DFT results

| Compound | System | Theory | Remark | E$_{t}$ − E$_{v}$ (0/-1), 4H-SiC [eV] | (0/-1) level below E$_{C}$ of 4H-SiC [eV] | Thermodynamic charge-state transition energy (0/-1) measured from the valence band top of amorphous SiO$_{2}$ [eV] | Trap level (0/-1) below E$_{C}$ of a-SiO$_{2}$ [eV] |
|---|---|---|---|---|---|---|---|
| O interstitial near the SiO$_{2}$/4H-SiC(11$\bar{2}$0) interface | 7.4 Å from interface 2 inside 4H-SiC, 1 C + 1 Si bonds in charge state 0, 4 Si bonds in charge state -2 | HSE06 hybrid DFT | one site in one model; one charge is only metastable; this method missed its lab check | 3.52 | -0.38 | 5.65 | 1.82 |